F at the coincidence interface of Rh(111) with TiN(001), one solute atom per 1.00 nm², matched at 16:11 surface cells, rotated by 4.3°, TiN strained by 2.4% and -0.8%
functional: r²SCAN
remark: not checked against measurements; an idealized interface, with no sites tried inside the TiN
minimum segregation energy over all sites, relative to a substitutional site in bulk Rh (negative if bound): -2.52 eV

Zn-doped Rh Σ5 (210)[001] symmetric tilt grain boundary (fcc), substituting on the most compressed Rh site, one solute atom per 0.81 nm²
functional: r²SCAN
remark: this method missed its lab check
solute segregation energy, referenced to a substitutional site in bulk Rh (negative values favour segregation): -0.08 eV